1. WCl$_{6}$ on silicon-terminated tetragonal WSi$_{2}$(112) with a pre-existing N(CH$_{3}$)$_{2}$ coverage of 3.2 per nm², surface cell area 1.24 nm²: rev-vdW-DF2 (remark: it may split as it lands) shortest bond from adsorbate Cl to surface Si 2.27 Å, longest W-Cl bond length within the adsorbate 2.64 Å